Calculated properties

Calculations on Mg-doped, O-deficient Pca2_1 Hf0.5Zr0.5O2 with Mg on 3.12% of cation sites and O vacancies on 1.56% (charge-compensating) plus 3.12% (uncompensated) of the O sites (cell and ions relaxed to zero stress, single Zr16Hf15MgO61 SQS cell) with r²SCAN (remark: not checked against measurements) yield a calculated band gap E_g (counting any defect levels) of 1.71 eV.